diamond cubic Si, vanadium interstitial, charge +2, spin 3/2, about Td symmetry, nucleus: Si with 4 Si at 2.36 to 2.42 Å and 1 V at 2.76 Å, 2.76 Å from the atom with the most spin, mean of 6 alike by r2SCAN on HSE06 geometries -> Voronoi spin population of the atom 0.073 electrons